Task: estimate the r²SCAN+rVV10 result for the (100) face of GdTe (Fm3̄m) (terminated by GdTe over GdTe).
Answer: average surface stress (fxx + fyy)/2 (positive in tension) 1.2 N/m

Task: estimate the r2SCAN meta-GGA result for the (112) face of Rh₃RuLa₂P₄ (P4̄m2) (terminated by Rh over P).
Answer: average surface stress (fxx + fyy)/2 (positive in tension) 2.0 N/m

Q: What does r2SCAN meta-GGA give for the (11-20) surface of ZnO (P63mc) (ending in ZnO over ZnO)?
A: The average surface stress (fxx + fyy)/2 (positive in tension) is -0.5 N/m.

Task: estimate the r2SCAN meta-GGA result for the (121) face of Ir₄Mn (I4/m) (terminated by Ir4Mn over Ir4Mn).
Answer: average surface stress (fxx + fyy)/2 (positive in tension) 3.5 N/m